Formula & Space group & Method & Lowest optical phonon frequency at Γ (imaginary shown as negative) [cm⁻¹] \\
\hline
MgAgO2 & #65 & MACE-MPA-0 (machine-learned potential) & 150.2 \\